Within rev-vdW-DF2, the band of the antisymmetric N-H stretch of weakly hydrogen-bonded NH2 bonded to Si (4 modes per cell) at the reacting site before the step N-MoF5* + NH3 → N-MoF4(NH2)* + HF (earlier: MoF6 binds at N-H and loses F as HF; one surface proton had also moved) on β-Si3N4(0001) covered with NH2 (6.0 nm⁻²) and NH (6.0 nm⁻²) (1.5 nm² per periodic cell) (remark: such values missed their lab check in r2SCAN+rVV10) is found to have a harmonic wavenumber (intensity-weighted mean) of 3506 cm-1.
Within DFT (PBEsol), the band of the antisymmetric Mo-Cl stretch of Cl bonded to Mo (mixed with the skeletal bend at Mo bonded to four Cl and two O; skeletal bend at Si bonded to four O; 2 modes per cell) at the reacting site before the step O-H* + O-MoCl4* → (O)2MoCl3* + HCl (earlier: MoCl5 binds at O-H and loses Cl as HCl) on amorphous SiO2 with a surface OH density of 4.1 nm⁻² (1.5 nm² per periodic cell) (remark: such values missed their lab check in r2SCAN+rVV10; one small patch, and a learned potential made the glass; less sure, as it couples to atoms that were held) is found to have a harmonic wavenumber (intensity-weighted mean) of 335 cm-1.
Interstitial F next to interstitial H in monoclinic HfO2 (space group P21/c) (charge 0, C1 symmetry, local vibrational mode: the 2nd highest of 2, a bend or wag of H across its bond to O) was studied in HSE06 at r2SCAN's lattice, where its harmonic wavenumber equals 947 cm-1.
The band of the bend of OH bonded to two Al (mixed with the Al-O stretch of OH bonded to two Al; the 4th highest in wavenumber of 4 such; one mode per cell) at the reacting site after the step O-H* + O-MoF5* → (O)2MoF4* + HF (earlier: MoF6 binds at O-H and loses F as HF) on hydroxylated α-Al2O3(0001) with a bridging OH density of 15.3 nm⁻² (1.4 nm² per periodic cell) was studied in rev-vdW-DF2 (remark: such values missed their lab check in r2SCAN+rVV10; the product may have lower forms; less sure, as it couples to atoms that were held), where its harmonic wavenumber equals 712 cm-1.
Within DFT (PBEsol), the band of the Hf-Cl stretch of Cl bonded to Hf (mixed with the motion of the slab's own bonds; 2 modes per cell) at the reacting site after the step Si-H* + HfCl4 → Si-HfCl3* + HCl on 4H-SiC(0001) surface with each topmost Si atom terminated by one H (1.0 nm² per periodic cell) (remark: the product may have lower forms; less sure, as it couples to atoms that were held) is found to have a harmonic wavenumber (intensity-weighted mean) of 368 cm-1.
Within DFT (PBEsol), the band of the Si-H stretch of SiH bonded to Ge and two Si (one mode per cell) at the reacting site after the step H* + H* → H2(g) (with one atom from each of two neighbouring top atoms that aren't dimerised (SiH-H and GeH-H); each site atom also has an outer H) on H-terminated Si(001)-(2×1) (2.4 nm² per periodic cell) (remark: the product may have lower forms) is found to have a harmonic wavenumber of 2097 cm-1.
The band of the Ge-O stretch of OH bonded to Ge (2 modes per cell) at the reacting site before the step O-H* + Hf(NEtMe)4 → O-Hf(NEtMe)3* + HNEtMe on (OH + H)/Ge(100)-(2×1) with one pair on every dimer and all pairs oriented alike along the row (1.3 nm² per periodic cell) was studied in r2SCAN+rVV10, where its harmonic wavenumber (intensity-weighted mean) equals 651 cm-1 and its harmonic wavenumber with D in place of H equals 638 cm-1.